Relaxed structures from a DFT study of these cases:
- C on O's site with added H near the interface of amorphous Al2O3 on amorphous In3GaZn2O8
- C on O's site near the interface of amorphous Al2O3 on amorphous In3GaZn2O8

They can include metastable forms and reference structures, such as a clean host or a free molecule. Learned potentials proposed many of the starting structures, and made any amorphous part.

A periodic cell (Al52CGa10In30O157Zn20, charge -2), relaxed in r2SCAN:
270
Lattice="11 0 0 0 11 0 0 0 26.1985" pbc="T T T"
O 7.556 9.486 0.23
O 0.347 10.074 0.191
In 8.235 3.534 0.391
In 2.553 3.733 0.653
O 5.548 7.164 0.656
Zn 3.625 0.326 0.762
Zn 6.976 0.26 0.806
O 9.225 5.199 0.983
Ga 5.725 5.266 1.047
O 5.969 3.184 1.141
In 3.457 7.45 1.101
In 9.41 9.118 1.079
O 1.298 7.737 1.161
O 3.847 5.214 1.413
In 0.096 6.013 1.421
Zn 0.045 2.376 1.634
O 9.172 2.247 1.687
O 3.271 9.669 1.723
O 3.281 2.022 1.897
Zn 1.335 9.734 1.962
O 1.028 3.95 2.261
O 5.858 0.115 2.392
O 9.436 7.495 2.39
O 0.853 0.764 2.586
O 8.858 10.542 2.551
O 6.529 5.609 2.746
Zn 8.459 5.731 2.702
In 5.317 2.115 2.789
O 3.929 7.257 3.157
Zn 4.129 5.196 3.427
Ga 2.338 1.527 3.47
Zn 8.861 2.741 3.512
Ga 10.299 0.069 3.574
O 0.561 6.485 3.59
O 0.232 9.42 3.622
In 4.283 9.448 3.558
O 7.154 1.981 3.919
O 9.435 4.515 4
Ga 10.201 7.718 4.097
In 7.263 10.712 4.121
O 3.597 0.388 4.244
O 4.703 3.525 4.201
O 6.159 8.93 4.2
In 0.637 4.408 4.315
Zn 2.298 7.109 4.278
O 10.052 1.551 4.593
In 6.419 6.885 4.559
O 2.633 5.277 4.808
O 1.783 2.562 4.891
O 8.549 7.131 4.991
O 2.925 8.723 5.18
Zn 1.164 9.493 5.374
O 8.915 10.201 5.497
In 6.317 2.896 5.616
O 6.855 5.004 5.678
O 10.867 8.071 5.88
Zn 4.34 0.516 6.023
O 6.389 0.519 5.975
In 8.958 5.004 6.06
In 3.146 3.892 6.191
O 5.095 6.873 6.205
O 0.1 4.826 6.31
In 9.145 1.081 6.457
Zn 1.196 1.574 6.53
O 4.523 2.373 6.625
O 8.134 2.98 6.76
In 8.911 8.425 6.792
O 1.23 10.642 6.869
Zn 0.387 6.548 7.085
In 3.847 8.22 7.065
Zn 5.852 5.486 7.31
O 10.632 1.921 7.539
O 4.342 10.274 7.553
O 2.107 2.856 7.744
O 9.367 6.444 7.66
O 7.15 8.739 7.835
O 1.759 7.754 7.885
In 6.464 10.774 7.98
O 4.163 4.701 8.076
Ga 0.91 9.471 8.227
O 8.35 0.609 8.389
In 3.971 2.546 8.713
O 10.149 9.192 8.807
In 7.747 2.8 8.86
O 6.814 4.864 8.93
O 5.91 1.706 8.984
In 0.353 3.032 9.086
O 4.375 7.964 9.147
Zn 8.658 5.606 9.26
O 9.441 3.866 9.735
In 6.555 8.01 9.699
In 3.969 10.108 9.709
Zn 2.279 7.551 9.835
O 1.822 9.656 9.84
O 3.238 1.05 9.966
In 4.761 5.252 10.033
In 9.234 0.129 10.202
O 6.179 10.064 10.15
O 10.852 1.377 10.437
O 1.761 3.802 10.412
O 8.496 7.196 10.441
Ga 10.115 8.103 10.358
Zn 1.501 0.454 10.653
O 0.516 7 10.678
O 4.529 3.304 10.789
O 7.91 1.752 10.913
Zn 5.911 1.874 10.997
O 3.176 6.349 11.096
O 6.004 6.493 11.176
Ga 2.87 2.854 11.62
O 9.843 9.555 11.571
In 1.339 5.401 11.835
O 3.969 9.463 11.759
In 9.227 3.015 11.886
Zn 5.894 10.255 12.147
Zn 7.836 6.479 12.22
In 4.522 7.452 12.33
O 2.117 1.31 12.373
O 10.811 4.077 12.51
O 5.38 1.028 12.644
O 7.918 4.581 12.686
O 6.318 8.52 12.809
O 2.749 4.171 12.909
O 9.908 1.395 13.289
Ga 9.832 9.085 13.346
In 3.018 9.95 13.472
Ga 0.713 1.185 13.587
O 8.749 7.6 13.603
O 0.795 5.872 13.999
O 3.441 7.867 14.016
O 0.589 8.908 14.11
O 5.537 3.599 14.17
Al 7.244 4.115 14.227
Al 0.079 4.24 14.224
Ga 5.954 1.685 14.259
Zn 3.784 4.264 14.42
C 1.173 10.36 14.395
O 7.677 2.404 14.532
O 0.944 2.739 14.711
In 7.148 8.693 14.665
O 6.411 10.672 14.779
O 9.296 9.978 14.909
Al 0.749 7.262 15.017
In 9.164 1.148 15.275
O 9.675 4.429 15.31
O 7.263 5.553 15.363
O 4.065 5.765 15.804
Al 3.682 7.616 15.791
Al 8.979 5.959 15.933
O 10.197 7.3 15.912
O 5.641 7.682 15.945
O 5.283 1.555 16.069
O 3.252 9.406 16.117
O 1.974 6.934 16.2
O 3.041 3.517 16.282
Al 1.76 10.421 16.277
Al 5.761 5.86 16.404
Al 9.721 8.988 16.387
Al 6.259 0.125 16.467
Al 1.26 2.594 16.506
Al 2.403 5.218 16.698
O 8.044 8.479 16.677
O 2.08 1.057 16.814
O 10.437 2.062 16.754
O 7.952 0.405 16.906
Al 4.559 2.874 17.003
O 0.741 4.335 16.993
O 0.259 9.694 17.037
Al 9.825 3.695 17.235
O 5.712 4.211 17.254
O 5.579 9.853 17.454
O 8.9 5.259 17.575
Al 6.508 8.248 17.552
O 8.06 2.956 17.758
Al 3.927 9.419 17.794
O 3.952 7.688 17.903
O 6.615 6.413 17.974
Al 7.281 4.512 18.106
Al 7.953 1.344 18.39
O 2.578 5.345 18.449
O 2.579 10.285 18.406
O 4.161 2.071 18.499
O 1.443 2.582 18.744
Al 2.537 1.127 18.76
Al 0.838 9.65 18.778
Al 2.761 7.004 18.998
O 6.448 0.712 19.108
O 10.224 3.546 19.103
Al 1.129 4.398 19.068
O 1.333 8.004 19.163
O 6.847 8.56 19.277
O 10.154 9.136 19.358
O 9.29 0.961 19.464
Al 10.87 1.907 19.512
O 0.065 5.782 19.453
O 0.742 0.269 19.582
Al 7.216 6.839 19.722
O 7.499 4.772 19.868
Al 9.443 5.061 19.908
Al 10.665 7.459 19.924
Al 5.04 1.614 20.005
O 8.933 6.831 20.033
Al 6.316 10.092 20.156
O 4.601 9.373 20.294
Al 9.416 10.394 20.311
O 3.324 0.947 20.465
O 3.42 6.823 20.603
O 1.853 4.329 20.888
O 5.91 6.432 20.861
O 5.893 2.905 20.969
O 7.876 10.171 21.052
O 0.42 1.971 21.259
Al 6.117 4.695 21.323
O 5.6 0.44 21.364
Al 4.831 7.839 21.355
Al 0.907 0.249 21.494
O 2.014 9.853 21.532
Al 3.754 10.486 21.463
O 9.821 4.658 21.605
O 0.121 7.467 21.641
Al 2.922 5.533 21.665
O 10.342 10.491 21.781
Al 1.364 3.134 22.091
O 4.348 4.625 22.223
Al 6.491 1.734 22.303
O 6.143 8.64 22.281
Al 1.675 8.184 22.407
Al 0.069 5.782 22.521
O 3.551 8.289 22.631
O 8.154 2.318 22.683
Al 7.505 9.57 22.67
O 7.159 4.893 22.832
O 1.835 6.31 22.814
O 2.755 2.463 23.013
Al 8.805 4.138 22.974
O 0.6 4.066 23.331
O 3.979 10.936 23.268
O 1.018 0.481 23.417
Al 4.13 3.45 23.529
O 8.946 8.906 23.479
Al 10.393 9.997 23.451
O 7.015 0.1 23.576
O 5.574 2.436 23.682
O 9.748 5.899 23.744
Al 2.661 0.895 23.869
O 0.719 8.848 23.866
Al 6.5 5.783 24.243
O 4.928 6.413 24.152
Al 4.103 7.91 24.237
Al 8.519 1.509 24.251
Al 5.392 10.78 24.346
Al 9.183 7.385 24.428
O 9.82 0.337 24.568
O 9.324 3.368 24.595
O 7.498 7.123 24.873
O 5.291 9.113 24.916
Al 0.053 3.836 24.971
Al 0.534 0.607 25.345
O 3.982 3.396 25.304
O 2.758 8.023 25.354
O 2.35 0.612 25.54
O 7.443 1.792 25.645
Al 5.661 2.586 25.588
O 6.562 4.606 25.568
Al 0.981 8.412 25.63
O 5.165 0.777 25.802
O 10.228 7.776 25.782
O 0.45 2.322 25.86
Al 6.5 8.224 25.863
O 0.997 4.95 25.961

A periodic cell (Al52CGa10In30O157Zn20, charge -1, net moment 1 μB), relaxed in r2SCAN:
270
Lattice="11 0 0 0 11 0 0 0 26.1985" pbc="T T T"
O 7.552 9.481 0.244
O 0.341 10.072 0.204
In 8.255 3.523 0.377
In 2.557 3.738 0.651
O 5.561 7.16 0.679
Zn 6.945 0.247 0.801
Zn 3.616 0.326 0.758
O 9.226 5.189 1.006
Ga 5.734 5.261 1.054
In 3.469 7.446 1.102
In 9.408 9.119 1.078
O 5.973 3.185 1.151
O 1.308 7.737 1.173
O 3.853 5.211 1.423
In 0.091 6.024 1.411
Zn 0.052 2.393 1.624
O 9.182 2.242 1.695
O 3.275 9.671 1.73
O 3.29 2.022 1.905
Zn 1.34 9.724 1.961
O 1.039 3.955 2.269
O 5.858 0.107 2.416
O 9.435 7.498 2.398
O 0.863 0.775 2.58
O 8.861 10.531 2.569
Zn 8.459 5.728 2.711
In 5.324 2.115 2.791
O 6.528 5.604 2.766
O 3.939 7.259 3.164
Zn 4.128 5.188 3.427
Ga 10.318 0.087 3.543
Ga 2.344 1.533 3.47
Zn 8.865 2.738 3.513
O 0.562 6.492 3.599
O 0.238 9.431 3.63
In 4.292 9.453 3.554
O 7.158 1.978 3.927
O 9.438 4.509 4.012
Ga 10.2 7.726 4.1
In 7.273 10.707 4.131
O 4.7 3.517 4.213
O 6.156 8.933 4.23
O 3.583 0.381 4.259
In 0.64 4.418 4.314
Zn 2.302 7.112 4.267
O 10.048 1.534 4.602
In 6.418 6.885 4.559
O 2.64 5.281 4.817
O 1.779 2.564 4.893
O 8.548 7.128 4.998
O 2.927 8.72 5.186
Zn 1.169 9.496 5.374
O 8.888 10.19 5.538
In 6.32 2.889 5.62
O 6.859 4.997 5.681
O 10.862 8.081 5.886
Zn 4.343 0.509 6.026
O 6.39 0.523 5.985
In 8.96 5.002 6.062
In 3.148 3.878 6.18
O 5.105 6.868 6.211
O 0.103 4.831 6.312
In 9.146 1.073 6.465
Zn 1.186 1.58 6.529
O 4.524 2.367 6.63
O 8.132 2.973 6.767
In 8.905 8.417 6.8
O 1.226 10.648 6.87
Zn 0.391 6.554 7.074
In 3.854 8.216 7.058
Zn 5.854 5.473 7.307
O 10.623 1.94 7.536
O 4.352 10.263 7.553
O 2.107 2.855 7.744
O 9.367 6.44 7.665
O 1.762 7.757 7.878
O 7.15 8.732 7.851
In 6.469 10.77 7.984
O 4.162 4.698 8.071
Ga 0.911 9.474 8.223
O 8.354 0.6 8.4
In 3.971 2.539 8.712
O 10.151 9.193 8.801
In 7.753 2.801 8.863
O 6.814 4.863 8.929
O 5.92 1.711 8.98
In 0.357 3.031 9.092
O 4.384 7.954 9.138
Zn 8.658 5.603 9.264
O 9.44 3.864 9.738
In 6.551 8.012 9.709
In 3.976 10.086 9.71
Zn 2.26 7.553 9.83
O 1.825 9.645 9.835
O 3.261 1.023 9.943
In 4.742 5.251 10.024
In 9.252 0.148 10.205
O 6.176 10.062 10.157
O 10.884 1.361 10.416
O 1.758 3.821 10.41
O 8.483 7.202 10.433
Ga 10.101 8.111 10.351
Zn 1.536 0.453 10.657
O 0.495 7.003 10.666
O 4.518 3.302 10.779
O 7.917 1.754 10.909
Zn 5.903 1.86 10.983
O 3.162 6.356 11.078
O 5.988 6.491 11.154
Ga 2.865 2.889 11.634
O 9.818 9.566 11.555
In 1.321 5.417 11.838
O 3.962 9.459 11.765
In 9.206 3.024 11.909
Zn 7.828 6.498 12.222
Zn 5.882 10.246 12.17
In 4.511 7.444 12.321
O 2.124 1.337 12.361
O 10.81 4.07 12.504
O 5.389 1.03 12.631
O 7.907 4.601 12.675
O 6.314 8.498 12.797
O 2.759 4.214 12.907
O 9.911 1.39 13.271
Ga 9.828 9.112 13.339
In 3.028 9.928 13.503
Ga 0.72 1.199 13.577
O 8.749 7.625 13.581
O 0.772 5.888 13.974
O 3.441 7.85 14.009
O 0.586 8.92 14.086
Ga 5.952 1.7 14.244
O 5.536 3.609 14.152
Al 7.242 4.129 14.223
Al 0.072 4.248 14.222
Zn 3.782 4.268 14.433
C 1.169 10.372 14.386
O 7.681 2.412 14.497
O 0.945 2.748 14.699
In 7.142 8.684 14.662
O 6.398 10.662 14.756
O 9.296 9.991 14.904
Al 0.738 7.27 15.005
In 9.163 1.159 15.267
O 9.663 4.433 15.293
O 7.26 5.568 15.352
O 4.064 5.766 15.809
Al 3.677 7.608 15.792
Al 8.976 5.959 15.933
O 10.185 7.308 15.897
O 5.637 7.685 15.939
O 5.283 1.56 16.048
O 3.248 9.409 16.089
O 1.965 6.931 16.182
O 3.04 3.521 16.277
Al 1.753 10.427 16.275
Al 6.255 0.125 16.445
Al 5.761 5.864 16.406
Al 9.714 8.996 16.383
Al 1.258 2.599 16.499
O 10.434 2.066 16.739
Al 2.394 5.22 16.699
O 8.037 8.488 16.667
O 2.079 1.063 16.801
O 7.943 0.413 16.888
Al 4.559 2.874 16.997
O 0.735 4.338 16.978
O 0.255 9.694 17.029
Al 9.824 3.694 17.24
O 5.718 4.21 17.245
O 5.575 9.86 17.441
Al 6.505 8.253 17.55
O 8.898 5.258 17.57
O 8.062 2.954 17.755
Al 3.923 9.425 17.766
O 3.94 7.695 17.887
O 6.613 6.418 17.972
Al 7.282 4.509 18.108
Al 7.953 1.34 18.383
O 2.571 5.35 18.447
O 2.575 10.285 18.383
O 4.163 2.067 18.489
O 1.441 2.584 18.736
Al 2.535 1.127 18.755
Al 0.834 9.649 18.773
Al 2.763 7.009 19
O 6.451 0.711 19.109
O 10.223 3.544 19.104
Al 1.133 4.398 19.08
O 1.332 8.005 19.163
O 6.848 8.567 19.271
O 10.152 9.135 19.354
O 9.291 0.952 19.456
Al 10.871 1.905 19.512
O 0.065 5.779 19.461
O 0.75 0.268 19.577
Al 7.218 6.844 19.721
O 7.499 4.773 19.868
Al 9.442 5.06 19.917
Al 10.665 7.459 19.926
Al 5.04 1.616 20
O 8.933 6.832 20.033
Al 6.318 10.1 20.152
O 4.613 9.374 20.311
Al 9.41 10.387 20.311
O 3.33 0.944 20.456
O 3.426 6.823 20.602
O 1.861 4.324 20.886
O 5.916 6.439 20.865
O 5.886 2.914 20.965
O 7.873 10.16 21.059
O 0.424 1.967 21.257
Al 6.118 4.703 21.326
O 5.605 0.449 21.37
Al 4.834 7.841 21.366
Al 0.906 0.245 21.491
O 2.021 9.854 21.538
Al 3.758 10.491 21.465
O 9.818 4.655 21.613
O 0.12 7.47 21.644
Al 2.924 5.534 21.665
O 10.342 10.486 21.779
Al 1.369 3.13 22.09
O 4.35 4.631 22.233
Al 6.483 1.753 22.295
O 6.139 8.63 22.319
Al 1.677 8.18 22.41
Al 0.07 5.781 22.523
O 3.549 8.277 22.639
O 8.149 2.31 22.689
Al 7.509 9.558 22.679
O 7.16 4.889 22.838
O 1.834 6.307 22.814
O 2.759 2.455 23.015
Al 8.804 4.124 22.98
O 0.607 4.063 23.33
O 3.982 10.932 23.272
O 1.013 0.477 23.421
Al 10.399 9.993 23.449
Al 4.128 3.45 23.533
O 8.953 8.9 23.487
O 7.03 0.09 23.598
O 5.574 2.435 23.688
O 9.761 5.896 23.756
Al 2.658 0.886 23.869
O 0.722 8.845 23.874
Al 8.486 1.462 24.244
O 4.933 6.41 24.186
Al 4.106 7.907 24.244
Al 6.506 5.778 24.251
Al 5.395 10.774 24.35
Al 9.192 7.38 24.435
O 9.817 0.325 24.574
O 9.325 3.37 24.602
O 7.507 7.117 24.886
O 5.287 9.112 24.936
Al 0.055 3.836 24.965
Al 0.528 0.606 25.344
O 3.985 3.394 25.311
O 2.761 8.018 25.365
O 2.346 0.603 25.541
Al 5.665 2.589 25.593
O 6.571 4.6 25.578
Al 0.986 8.41 25.634
O 7.441 1.786 25.654
O 5.168 0.774 25.811
O 10.235 7.764 25.798
O 0.457 2.324 25.86
Al 6.502 8.215 25.868
O 0.995 4.949 25.967

A periodic cell (Al52CGa10In30O157Zn20), relaxed in r2SCAN:
270
Lattice="11 0 0 0 11 0 0 0 26.1985" pbc="T T T"
O 7.545 9.474 0.242
O 0.338 10.07 0.204
In 8.243 3.53 0.384
In 2.549 3.744 0.64
O 5.539 7.156 0.615
Zn 6.959 0.245 0.818
Zn 3.603 0.34 0.783
O 9.22 5.196 0.998
Ga 5.725 5.267 1.048
O 5.97 3.199 1.149
In 3.467 7.452 1.108
In 9.404 9.116 1.073
O 1.319 7.737 1.159
O 3.846 5.217 1.418
In 0.089 6.031 1.41
Zn 0.042 2.415 1.626
O 9.172 2.249 1.7
O 3.272 9.673 1.739
O 3.286 2.038 1.913
Zn 1.337 9.727 1.96
O 1.033 3.974 2.265
O 5.853 0.115 2.422
O 9.445 7.498 2.395
O 0.859 0.792 2.568
O 8.848 10.534 2.557
Zn 8.45 5.741 2.706
In 5.328 2.12 2.787
O 6.519 5.639 2.751
O 3.937 7.259 3.17
Zn 4.118 5.184 3.424
Ga 10.311 0.098 3.519
Ga 2.335 1.548 3.475
Zn 8.855 2.749 3.519
O 0.57 6.506 3.597
O 0.235 9.446 3.624
In 4.275 9.457 3.574
O 7.155 1.98 3.937
O 9.431 4.521 4.006
Ga 10.196 7.731 4.104
In 7.258 10.711 4.142
O 4.697 3.515 4.198
O 6.147 8.935 4.213
O 3.552 0.379 4.27
In 0.636 4.434 4.312
Zn 2.307 7.117 4.291
O 10.041 1.534 4.59
In 6.406 6.897 4.572
O 2.645 5.282 4.823
O 1.761 2.575 4.895
O 8.538 7.142 4.997
O 2.933 8.722 5.21
Zn 1.167 9.501 5.37
O 8.863 10.194 5.545
In 6.29 2.896 5.619
O 6.832 5.011 5.667
O 10.859 8.087 5.874
Zn 4.3 0.519 6.045
O 6.34 0.515 5.978
In 8.944 5.016 6.053
In 3.108 3.893 6.212
O 5.114 6.921 6.247
O 0.103 4.845 6.304
In 9.127 1.086 6.447
Zn 1.163 1.579 6.523
O 4.493 2.386 6.629
O 8.115 2.986 6.737
In 8.907 8.43 6.827
O 1.252 10.654 6.864
Zn 0.379 6.57 7.075
In 3.856 8.26 7.109
Zn 5.828 5.485 7.303
O 10.602 1.945 7.527
O 9.349 6.43 7.647
O 4.301 10.315 7.611
O 2.086 2.838 7.756
O 1.779 7.751 7.883
O 7.148 8.75 7.894
In 6.421 10.768 7.989
O 4.125 4.713 8.061
Ga 0.948 9.475 8.218
O 8.304 0.628 8.354
In 3.937 2.518 8.726
O 10.186 9.124 8.686
In 7.72 2.833 8.837
O 5.892 1.715 8.946
O 6.801 4.83 8.879
In 0.34 3.02 9.101
O 4.357 8.024 9.185
Zn 8.618 5.605 9.255
O 9.433 3.877 9.716
In 6.54 8.093 9.783
In 3.992 10.113 9.849
Zn 2.245 7.559 9.862
O 1.832 9.647 9.855
In 4.692 5.219 10.021
O 3.221 1.055 10.051
In 9.177 0.241 10.152
O 6.152 10.139 10.202
Ga 10.072 8.123 10.29
O 10.867 1.356 10.393
O 1.74 3.768 10.437
O 8.464 7.201 10.379
Zn 1.47 0.4 10.73
O 0.475 7.037 10.706
O 4.502 3.276 10.758
Zn 5.885 1.768 10.931
O 7.897 1.841 10.876
O 5.969 6.465 11.042
O 3.144 6.343 11.091
O 9.542 9.614 11.335
Ga 2.849 2.769 11.632
In 9.193 3.079 11.908
In 1.342 5.384 11.866
O 4.061 9.432 11.914
Zn 7.951 6.668 12.256
In 4.597 7.359 12.341
O 2.056 1.237 12.431
O 10.796 4.099 12.535
O 5.387 1.115 12.636
Zn 5.826 10.22 12.578
O 7.979 4.752 12.673
O 6.46 8.315 12.768
O 2.766 4.117 12.895
Ga 9.938 9.45 13.154
O 9.902 1.419 13.277
O 9.031 7.821 13.476
In 2.768 9.557 13.498
Ga 0.699 1.121 13.694
C 0.733 9.956 13.793
O 3.433 7.559 13.997
Ga 5.863 1.991 14.143
O 5.565 3.857 14.119
O 0.86 5.787 14.078
Al 7.316 4.261 14.206
Al 0.06 4.201 14.26
O 7.648 2.506 14.42
Zn 3.763 4.45 14.397
In 7.343 8.611 14.632
O 6.295 10.441 14.604
O 0.929 2.71 14.73
O 0.534 8.888 14.842
O 9.218 10.078 14.846
Al 0.745 7.127 15.151
In 9.073 1.194 15.252
O 9.647 4.376 15.354
O 7.334 5.635 15.392
O 3.16 9.453 15.669
Al 3.71 7.649 15.842
O 5.221 1.568 15.871
O 4.095 5.768 15.887
O 5.688 7.689 15.944
O 10.211 7.173 16.037
Al 9.007 5.897 16.071
Al 9.917 8.988 16.149
Al 6.1 0.047 16.23
O 3.046 3.504 16.264
O 2.006 6.892 16.308
Al 5.802 5.882 16.422
Al 1.257 2.574 16.511
Al 1.929 10.336 16.521
O 8.172 8.518 16.634
Al 2.438 5.175 16.724
O 7.74 0.454 16.766
O 2.095 1.041 16.756
O 10.421 2.008 16.751
Al 4.571 2.852 16.94
O 0.738 4.303 17.015
O 0.283 9.805 17.086
O 5.748 4.179 17.221
Al 9.807 3.606 17.279
O 5.522 9.853 17.393
Al 6.622 8.307 17.479
O 8.896 5.167 17.677
O 8.057 2.876 17.8
O 3.881 7.758 17.87
O 6.644 6.43 17.973
Al 7.267 4.42 18.143
O 2.642 10.225 18.25
Al 7.904 1.224 18.337
O 4.228 1.994 18.427
Al 4.162 9.383 18.394
O 2.595 5.286 18.474
Al 2.573 1.111 18.717
O 1.465 2.54 18.707
Al 0.779 9.616 18.797
Al 2.71 6.966 18.939
O 10.252 3.497 19.124
Al 1.112 4.362 19.052
O 6.481 0.611 19.207
O 1.326 8 19.183
O 6.836 8.579 19.256
O 9.325 0.877 19.357
O 0.061 5.763 19.443
O 10.146 9.101 19.401
Al 10.89 1.848 19.473
O 0.825 0.23 19.57
Al 7.206 6.835 19.697
O 7.468 4.726 19.889
Al 9.435 5.033 19.885
Al 10.644 7.429 19.934
Al 5.078 1.554 19.976
O 8.914 6.801 20.035
O 4.537 9.377 20.172
Al 6.375 10.018 20.324
Al 9.439 10.386 20.315
O 3.358 0.895 20.399
O 3.421 6.811 20.55
O 1.841 4.303 20.873
O 5.921 6.419 20.869
O 5.887 2.849 20.972
O 7.944 10.251 21.128
O 0.433 1.936 21.232
Al 6.126 4.657 21.309
Al 4.813 7.779 21.322
O 5.546 0.382 21.416
Al 0.935 0.232 21.49
O 2.05 9.849 21.548
Al 3.776 10.501 21.507
O 9.819 4.644 21.598
Al 2.926 5.506 21.618
O 0.12 7.445 21.646
O 10.387 10.465 21.773
O 6.154 8.794 21.998
Al 1.354 3.113 22.075
O 4.349 4.598 22.195
Al 6.482 1.701 22.309
Al 1.677 8.167 22.395
Al 0.082 5.762 22.511
O 3.597 8.3 22.593
O 8.148 2.288 22.684
Al 7.525 9.585 22.702
O 7.164 4.86 22.824
O 1.868 6.305 22.785
Al 8.801 4.092 22.947
O 2.749 2.434 22.994
O 0.613 4.054 23.322
O 3.953 10.928 23.317
O 1.004 0.462 23.439
Al 4.123 3.426 23.507
O 8.957 8.902 23.493
Al 10.419 10.005 23.452
O 7.006 0.092 23.603
O 5.564 2.406 23.691
O 9.792 5.882 23.762
Al 2.637 0.895 23.898
O 0.729 8.828 23.866
O 4.975 6.441 24.064
Al 6.521 5.761 24.228
Al 4.109 7.906 24.218
Al 8.514 1.503 24.262
Al 9.216 7.37 24.426
Al 5.383 10.803 24.371
O 9.811 0.328 24.583
O 9.316 3.359 24.587
O 7.519 7.111 24.848
O 5.348 9.097 24.831
Al 0.042 3.858 24.956
O 3.975 3.396 25.292
Al 0.512 0.618 25.366
O 2.783 8.034 25.35
O 2.329 0.633 25.572
Al 5.658 2.594 25.593
O 6.555 4.602 25.567
Al 0.993 8.409 25.628
O 7.436 1.79 25.658
O 5.161 0.774 25.841
O 10.24 7.764 25.799
Al 6.516 8.209 25.836
O 0.435 2.343 25.861
O 0.993 4.961 25.96
